First-principles data

amorphous indium gallium zinc oxide with an atomic ratio of In:Ga:Zn = 4:1:1, O atom (bonded to 3 In and 1 Ga; 3.92 Å from the defect) at interstitial H (charge -1; as a hydroxyl; nearest metals In at 2.5 Å, Zn at 2.6 Å, In at 2.7 Å, In at 2.7 Å and In at 3.0 Å)
functional: HSE06 on r²SCAN geometries
remark: such values missed their lab check; a learned potential made the glass; it may ionize in a larger cell; metals trap two of the electrons, and in HSE06 such forms are almost never as stable as charge +1; the sign means little, as η is near 1
¹⁷O quadrupolar coupling constant C_Q: 1.37 MHz

In-Zn-O in the amorphous phase (In:Zn at. ratio 1:1), O atom (neighbours Zn at 2.00 Å (which has 4 O), Zn at 2.02 Å (4 O), Zn at 2.09 Å (4 O), In at 2.20 Å (6 O); 3.44 Å from the defect) at an O vacancy (charge 0; the missing O was bonded to 1 In and 3 Zn; nearest metals In at 1.7 Å, Zn at 1.7 Å, Zn at 1.7 Å, Zn at 2.6 Å and Zn at 3.3 Å)
functional: HSE06 on r²SCAN geometries
remark: such values missed their lab check; a learned potential made the glass
¹⁷O quadrupolar coupling constant C_Q: 2.89 MHz
EFG asymmetry parameter η: 0.69

amorphous In-Ga-Zn oxide (In:Ga:Zn = 1:2:1), O atom (of a hydroxyl; neighbours Ga at 1.95 Å (which has 3 O), In at 2.14 Å (6 O); H at 1.008 Å; 1.01 Å from the defect) at interstitial H (charge -1; as a hydroxyl; nearest metals Ga at 2.4 Å, In at 2.5 Å, Ga at 2.8 Å, Ga at 2.9 Å and In at 3.0 Å)
functional: LAK on r²SCAN geometries
remark: such values missed their lab check; a learned potential made the glass; it may ionize in a larger cell; metals trap two of the electrons, and in HSE06 such forms are almost never as stable as charge +1; includes a lasting rearrangement of the glass
¹⁷O quadrupolar coupling constant C_Q: 3.64 MHz
EFG asymmetry parameter η: 0.77

low-density amorphous InGaZnO4 (4.75 g/cm³), O atom (bonded to 2 Ga and 1 Zn; 2.82 Å from the defect) (the higher in coupling of 2 such) at an O vacancy (charge 0; the missing O was bonded to 1 In, 1 Ga and 1 Zn; nearest metals Ga at 1.5 Å, In at 1.9 Å, Zn at 2.2 Å, Ga at 3.3 Å and Ga at 3.4 Å)
functional: r²SCAN
remark: such values missed their lab check; a learned potential made the glass
¹⁷O quadrupolar coupling constant C_Q: 5.21 MHz
EFG asymmetry parameter η: 0.26

amorphous indium gallium zinc oxide with an atomic ratio of In:Ga:Zn = 2:1:1, O atom (bonded to 3 In and 1 Ga at 1.82 to 2.35 Å), defect-free, quenched sample 4
functional: LAK on r²SCAN geometries
remark: such values missed their lab check; a learned potential made the glass
¹⁷O quadrupolar coupling constant C_Q: -3.23 MHz

amorphous indium gallium zinc oxide with an atomic ratio of In:Ga:Zn = 3:1:1, O atom (bonded to 3 In and 1 Ga; 3.00 Å from the defect) at interstitial H (charge -1; as a hydroxyl; nearest metals In at 2.4 Å, In at 2.5 Å, In at 2.9 Å, Ga at 2.9 Å and Ga at 3.3 Å)
functional: HSE06 on r²SCAN geometries
remark: such values missed their lab check; a learned potential made the glass; metals trap two of the electrons, and in HSE06 such forms are almost never as stable as charge +1
¹⁷O quadrupolar coupling constant C_Q: -2.26 MHz

In-Ga-O in the amorphous phase (In:Ga at. ratio 1:2), O atom (bonded to 2 In and 2 Ga at 2.00 to 2.20 Å), defect-free, quenched sample 1
functional: LAK on r²SCAN geometries
remark: such values missed their lab check; a learned potential made the glass
¹⁷O quadrupolar coupling constant C_Q: -1.59 MHz

amorphous indium gallium zinc oxide with an atomic ratio of In:Ga:Zn = 1:3:2, O atom (bonded to 1 In, 1 Ga and 1 Zn at 1.80 to 2.11 Å), defect-free, quenched sample 4
functional: r²SCAN with semicore states
remark: such values missed their lab check; a learned potential made the glass
¹⁷O quadrupolar coupling constant C_Q: 5.10 MHz

amorphous indium gallium zinc oxide with an atomic ratio of In:Ga:Zn = 10:1:1, O atom (bonded to 3 In; 3.57 Å from the defect) at an O vacancy (charge 0; the missing O was bonded to 2 In and 1 Ga; nearest metals Ga at 1.8 Å, In at 2.1 Å, In at 2.6 Å, In at 3.1 Å and In at 3.2 Å)
functional: LAK on r²SCAN geometries
remark: such values missed their lab check; a learned potential made the glass; it may ionize in a larger cell
¹⁷O quadrupolar coupling constant C_Q: 4.36 MHz

amorphous indium gallium zinc oxide with an atomic ratio of In:Ga:Zn = 5:1:3, O atom (bonded to 1 In and 2 Zn; 2.58 Å from the defect) at an O vacancy (charge +2; the missing O was bonded to 1 In, 1 Ga and 2 Zn; nearest metals Zn at 2.0 Å, Zn at 2.3 Å, In at 2.6 Å, Ga at 2.9 Å and Ga at 3.2 Å)
functional: LAK on r²SCAN geometries
remark: such values missed their lab check; a learned potential made the glass; includes a lasting rearrangement of the glass
¹⁷O quadrupolar coupling constant C_Q: 4.20 MHz

amorphous indium gallium zinc oxide with an atomic ratio of In:Ga:Zn = 3:1:2, O atom (bonded to 2 In and 2 Zn at 1.98 to 2.43 Å), defect-free, quenched sample 6
functional: r²SCAN with semicore states
remark: such values missed their lab check; a learned potential made the glass
¹⁷O quadrupolar coupling constant C_Q: 3.82 MHz

In-Zn-O in the amorphous phase (In:Zn at. ratio 1:3), O atom (bonded to 4 Zn; 3.91 Å from the defect) at interstitial H (charge +1; as a hydroxyl; nearest metals Zn at 2.4 Å, Zn at 2.4 Å, Zn at 2.5 Å, Zn at 2.9 Å and Zn at 2.9 Å)
functional: HSE06 on r²SCAN geometries
remark: such values missed their lab check; a learned potential made the glass
¹⁷O quadrupolar coupling constant C_Q: 2.32 MHz

In-Zn-O in the amorphous phase (In:Zn at. ratio 2:1), O atom (bonded to 3 In and 1 Zn at 1.99 to 2.20 Å), defect-free, quenched sample 1
functional: r²SCAN
remark: such values missed their lab check; a learned potential made the glass
¹⁷O quadrupolar coupling constant C_Q: 1.84 MHz
EFG asymmetry parameter η: 0.86

In-Ga-O in the amorphous phase (In:Ga at. ratio 3:1), O atom (bonded to 3 In; 1.68 Å from the defect) at interstitial H (charge +1; as a hydroxyl; nearest metals Ga at 2.3 Å, In at 2.6 Å, In at 2.8 Å, In at 3.0 Å and In at 3.0 Å)
functional: LAK on r²SCAN geometries
remark: such values missed their lab check; a learned potential made the glass
¹⁷O quadrupolar coupling constant C_Q: 2.60 MHz

amorphous indium gallium zinc oxide with an atomic ratio of In:Ga:Zn = 4:2:3, O atom (bonded to 2 In, 1 Ga and 1 Zn; to 2 In and 1 Ga without the defect; 2.63 Å from the defect) at an O vacancy holding one H (charge +1; as H on metal; the missing O was bonded to 1 In, 1 Ga and 1 Zn; nearest metals Ga at 2.0 Å, Zn at 2.0 Å, In at 2.2 Å, In at 3.2 Å and In at 3.3 Å)
functional: HSE06 on r²SCAN geometries
remark: such values missed their lab check; a learned potential made the glass; includes a lasting rearrangement of the glass
¹⁷O quadrupolar coupling constant C_Q: 4.44 MHz

In-Zn-O in the amorphous phase (In:Zn at. ratio 1:5), O atom (bonded to 1 In and 3 Zn; 3.77 Å from the defect) at interstitial H (charge +1; as a hydroxyl; nearest metals Zn at 2.4 Å, In at 2.8 Å, Zn at 2.8 Å, Zn at 2.8 Å and In at 2.9 Å)
functional: r²SCAN
remark: such values missed their lab check; a learned potential made the glass; includes a lasting rearrangement of the glass; the sign means little, as η is near 1
¹⁷O quadrupolar coupling constant C_Q: 2.70 MHz
EFG asymmetry parameter η: 0.99

amorphous indium gallium zinc oxide with an atomic ratio of In:Ga:Zn = 1:1:2, O atom (neighbours Zn at 1.94 Å (which has 4 O), Ga at 1.98 Å (4 O), In at 2.24 Å (5 O), In at 2.32 Å (6 O); 2.32 Å from the defect) at an O vacancy (charge +2; the missing O was bonded to 2 Ga and 1 Zn; nearest metals Ga at 2.1 Å, Zn at 2.4 Å, Zn at 3.1 Å, Ga at 3.2 Å and Zn at 3.5 Å)
functional: r²SCAN
remark: such values missed their lab check; a learned potential made the glass; the sign means little, as η is near 1
¹⁷O quadrupolar coupling constant C_Q: 2.68 MHz
EFG asymmetry parameter η: 0.87

amorphous indium gallium zinc oxide with an atomic ratio of In:Ga:Zn = 2:1:2, O atom (bonded to 4 In and 1 Zn at 1.99 to 2.63 Å), defect-free, quenched sample 2
functional: r²SCAN with semicore states
remark: such values missed their lab check; a learned potential made the glass; the sign means little, as η is near 1
¹⁷O quadrupolar coupling constant C_Q: 1.34 MHz

Ga2O3 in the amorphous state, O atom (bonded to 3 Ga; 3.52 Å from the defect) at an O vacancy (charge +2; the missing O was bonded to 3 Ga; nearest metals Ga at 1.8 Å, Ga at 2.2 Å, Ga at 2.4 Å, Ga at 2.4 Å and Ga at 3.2 Å)
functional: HSE06 on r²SCAN geometries
remark: such values missed their lab check; a learned potential made the glass; includes a lasting rearrangement of the glass
¹⁷O quadrupolar coupling constant C_Q: 5.83 MHz

amorphous indium gallium zinc oxide with an atomic ratio of In:Ga:Zn = 2:1:3, O atom (bonded to 1 In and 3 Zn; to 1 In, 1 Ga and 2 Zn without the defect; 3.84 Å from the defect) at an O vacancy (charge 0; the missing O was bonded to 1 In, 1 Ga and 2 Zn; nearest metals Zn at 1.7 Å, In at 1.7 Å, Ga at 2.0 Å, Zn at 2.4 Å and Zn at 3.5 Å)
functional: r²SCAN
remark: such values missed their lab check; a learned potential made the glass; it may ionize in a larger cell; includes a lasting rearrangement of the glass; the sign means little, as η is near 1
¹⁷O quadrupolar coupling constant C_Q: 1.47 MHz
EFG asymmetry parameter η: 0.93

amorphous In2O3, O atom (bonded to 4 In; 3.29 Å from the defect) at interstitial H (charge -1; as a hydroxyl; nearest metals In at 2.7 Å, In at 2.8 Å, In at 2.9 Å, In at 3.0 Å and In at 3.1 Å)
functional: r²SCAN
remark: such values missed their lab check; a learned potential made the glass; it may ionize in a larger cell; metals trap two of the electrons, and in HSE06 such forms are almost never as stable as charge +1
¹⁷O quadrupolar coupling constant C_Q: -2.04 MHz
EFG asymmetry parameter η: 0.57

amorphous In-Ga-Zn oxide (In:Ga:Zn = 2:3:1), O atom (bonded to 2 Ga and 1 Zn; 2.31 Å from the defect) at an O vacancy (charge 0; the missing O was bonded to 1 In and 3 Ga; nearest metals In at 1.8 Å, Ga at 2.0 Å, Ga at 2.3 Å, Ga at 2.3 Å and Zn at 3.5 Å)
functional: LAK on r²SCAN geometries
remark: such values missed their lab check; a learned potential made the glass
¹⁷O quadrupolar coupling constant C_Q: 4.80 MHz

In-Ga-O in the amorphous phase (In:Ga at. ratio 1:1), O atom (bonded to 4 In and 1 Ga at 2.19 to 2.36 Å), defect-free, quenched sample 3
functional: r²SCAN
remark: such values missed their lab check; a learned potential made the glass
¹⁷O quadrupolar coupling constant C_Q: -1.85 MHz
EFG asymmetry parameter η: 0.69

Ga-Zn-O in the amorphous phase (Ga:Zn at. ratio 5:1), O atom (bonded to 3 Ga; 3.92 Å from the defect) at interstitial H (charge -1; as a hydroxyl; nearest metals Ga at 2.6 Å, Zn at 2.7 Å, Ga at 3.1 Å, Ga at 3.2 Å and Ga at 3.3 Å)
functional: LAK on r²SCAN geometries
remark: such values missed their lab check; a learned potential made the glass; metals trap two of the electrons, and in HSE06 such forms are almost never as stable as charge +1; includes a lasting rearrangement of the glass
¹⁷O quadrupolar coupling constant C_Q: 3.65 MHz